First-principles data

## clean Co(0001), surface Co atom (bonded to 9 Co, and to N of the adsorbate; 0.1 Å above the adsorbate-free surface's top heavy atom) beside the adsorbed product of the step NH3 → NH2* + H* (NH3 dissociates at a bond to H), adsorbate coverage of 1.19 per nm²
PBEsol ΔSCF on r2SCAN+rVV10 geometries results
remark: its calibration, in a metal, may not carry over; the product may have lower forms; about the mean of a spin-split line
core-level Co 2p3/2 binding energy (from the Fermi level, calibrated to one measured line): 778.33 eV